Formula & System & Functional & Remark & Result \\
\hline
elementary step Ti(CH$_{3}$)$_{2}$* + * → Ti(CH$_{3}$)* + CH$_{3}$* on Al-terminated Al$_{3}$Ti(110) & - & r²SCAN+rVV10//rev-vdW-DF2 & the same calculation in rev-vdW-DF2 missed its lab check & activation barrier from the adsorbed reactant 0.95 eV \\
CH$_{2}$CHCHCHO(a) → CH$_{2}$CHCHCO(a) + H(a) on the Ru(0001) facet & - & r²SCAN+rVV10//rev-vdW-DF2 & the same calculation in rev-vdW-DF2 missed its lab check & activation barrier from the adsorbed reactant 0.23 eV \\
decomposition of adsorbed CH$_{3}$C(CH)(CH$_{3}$)NH$_{2}$ to adsorbed CH$_{3}$C(CH)CH$_{3}$ and adsorbed NH$_{2}$ on the Cu(111) surface & - & rev-vdW-DF2 & this method missed its lab check & activation barrier from the adsorbed reactant 1.17 eV \\
CCN* dissociation into CN* and C* on the Al/Ni-terminated NiAl(110) surface & - & RPBE//rev-vdW-DF2 & - & activation barrier from the adsorbed reactant 1.48 eV \\
the reaction C2H4* → CH2CH* + H* on Mo(321) & - & r²SCAN+rVV10//rev-vdW-DF2 & the same calculation in rev-vdW-DF2 missed its lab check & activation barrier from the adsorbed reactant 0.61 eV; energy of the transition state relative to the gas-phase reactant -1.48 eV \\
the reaction COH* → OH* + C* on Si-terminated Mo5Si3(110) & - & r²SCAN+rVV10//rev-vdW-DF2 & the same calculation in rev-vdW-DF2 missed its lab check & activation barrier from the adsorbed reactant 1.24 eV \\
the reaction CH2CN* → CHCN* + H* on W(110) & - & r²SCAN+rVV10//rev-vdW-DF2 & the same calculation in rev-vdW-DF2 missed its lab check & activation barrier from the adsorbed reactant 0.71 eV \\
AlH(CH$_{3}$)$_{2}$* → AlH(CH$_{3}$)* + CH$_{3}$* on Ru-precovered, Al-terminated RuAl(100) (22.3 Ru/nm²) & slab area 1.07 × 10⁻¹⁴ cm² per cell & r²SCAN+rVV10//rev-vdW-DF2 & the same calculation in rev-vdW-DF2 missed its lab check on clean surfaces' barriers; a bond is so stretched that an adsorbate may be little more than its pieces; the program warned about an electronic state; an adsorbed state may be short-lived; it may split as it lands; the barrier may be far too high, as the path may not begin at the reactant's lowest pose; the layer is metastable; further bonds break past the saddle & activation barrier from the adsorbed reactant 0.43 eV \\
the reaction cyclo[CH2CHCHCHCHCH]* → C6H6* + H* on Al-terminated γ-TiAl(110) & - & RPBE//rev-vdW-DF2 & - & activation barrier from the adsorbed reactant 0.76 eV \\
the reaction Si(CH3)(CHCH2)* → SiCHCH2* + CH3* on Al-terminated θ-CuAl2(001) & - & r²SCAN+rVV10//rev-vdW-DF2 & the same calculation in rev-vdW-DF2 missed its lab check & activation barrier from the adsorbed reactant 1.20 eV \\
elementary step SiClF$_{2}$* → SiClF* + F* on the Si-terminated (011) surface of IrSi (axes b < a < c) & - & rev-vdW-DF2 & this method missed its lab check & activation barrier from the adsorbed reactant 0.28 eV \\
bond cleavage in adsorbed SiI$_{3}$OH yielding SiI$_{2}$OH* + I* on the Mo/Si termination of tetragonal MoSi$_{2}$(110) & - & RPBE//rev-vdW-DF2 & the barrier may be too low, as DFT didn't follow the whole path & activation barrier from the adsorbed reactant 0.13 eV; energy of the transition state relative to the gas-phase reactant -1.20 eV \\
bond-breaking step that turns adsorbed Ti(NH$_{3}$)Br$_{4}$ into adsorbed Ti(NH$_{2}$)Br$_{4}$ plus hydrogen adatom on N/Ti-terminated TiN(100) & - & rev-vdW-DF2 & this method missed its lab check; a much lower path may exist & activation barrier from the adsorbed reactant 1.64 eV \\
bond-breaking step that turns adsorbed HCHO into adsorbed HCO plus hydrogen adatom on Al/Co-terminated CoAl(110) & - & r²SCAN+rVV10//rev-vdW-DF2 & the same calculation in rev-vdW-DF2 missed its lab check; the slab's lower magnetic state isn't used & activation barrier from the adsorbed reactant 0.07 eV; energy of the transition state relative to the gas-phase reactant -2.03 eV \\
reaction CNH* → NH* + C* on Si-terminated TiSi(210) (axes b < c < a) & - & RPBE//rev-vdW-DF2 & - & activation barrier from the adsorbed reactant 1.27 eV \\
the reaction Pt(MeCp)(CH3)2* → Pt(CH3)2* + (MeCp)* on Si-terminated PtSi(011) (axes b < a < c) & - & optB88-vdW//rev-vdW-DF2 & the same calculation in rev-vdW-DF2 missed its lab check; the barrier may be far too high, as the path may not begin at the reactant's lowest pose & activation barrier from the adsorbed reactant 0.64 eV \\
the reaction Mo(NH2)F2* → MoF2* + NH2* on Mo/N-terminated β-Mo2N(001) & - & rev-vdW-DF2 & this method missed its lab check & activation barrier from the adsorbed reactant 0.83 eV \\
Br loss from SiBr$_{3}$I* to give SiBr$_{2}$I* and Br* on Si-terminated C49-TiSi$_{2}$(021) (a axis shortest, b axis longest) & - & rev-vdW-DF2 & this method missed its lab check & activation barrier from the adsorbed reactant 0.22 eV; energy of the transition state relative to the gas-phase reactant -0.40 eV \\
CH$_{3}$CNCH$_{3}$(ads) → CH$_{3}$NCCH$_{2}$(ads) + H(ads) on Si-terminated RhSi(011) (MnP type, axes b < a < c) & - & r²SCAN+rVV10//rev-vdW-DF2 & the same calculation in rev-vdW-DF2 missed its lab check & activation barrier from the adsorbed reactant 1.30 eV \\
the reaction COOH* → CO* + OH* on Si-terminated NbSi2(10-12) & - & r²SCAN+rVV10//rev-vdW-DF2 & the same calculation in rev-vdW-DF2 missed its lab check; the surface itself rearranges & activation barrier from the adsorbed reactant 0.98 eV \\
reaction Al(C2H5)(MeCp)* → Al(C2H5)* + (MeCp)* on Al/Sc-terminated Al3Sc(111) & - & RPBE//rev-vdW-DF2 & - & activation barrier from the adsorbed reactant 0.05 eV \\
scission of surface-bound Co(PF$_{3}$)$_{4}$ into surface-bound Co(PF$_{3}$)$_{3}$ and PF$_{3}$ on the Co/Si termination of CoSi(100) & - & r²SCAN+rVV10//rev-vdW-DF2 & the same calculation in rev-vdW-DF2 missed its lab check; the path may rise further; only an estimate, as no saddle converged; the slab's lower magnetic state isn't used & activation barrier from the adsorbed reactant 0.10 eV \\
loss of one H atom from adsorbed SiHOH to the surface, forming SiOH* and H*, on Si-terminated WSi$_{2}$(112) in the tetragonal phase & - & RPBE//rev-vdW-DF2 & the barrier may be too low, as DFT didn't follow the whole path & activation barrier from the adsorbed reactant 0.66 eV \\
reaction CH3CH2CH2CH3* → CH3CH2CH2CH2* + H* on Si-terminated ZrSi2(021) (axes c < a < b) & - & r²SCAN+rVV10//rev-vdW-DF2 & the same calculation in rev-vdW-DF2 missed its lab check; the barrier may be too low, as DFT didn't follow the whole path & activation barrier from the adsorbed reactant 1.34 eV; energy of the transition state relative to the gas-phase reactant 0.98 eV \\